Computed values

compound & system & functional & imaginary frequency magnitude [1/cm] & Hirshfeld fragment charge (first reactant) [e] \\
\hline
the transition state of the gas-phase protolysis W((CH3)3CN)2(N(CH3)2)2 + HCOOH → W((CH3)3CN)2(N(CH3)2)(HCOO) + HN(CH3)2 & singlet path & ωB97X-D3(BJ) & 106 & 0.11 \\
transition state of the gas-phase oxidative addition Ir(Me-amd)(CO)2 + CH3OH → IrH(Me-amd)(CH3O)(CO)2 & singlet path; Me-amd: N,N'-dimethylacetamidinate & ωB97X-D3(BJ) & 1353 & 0.11 \\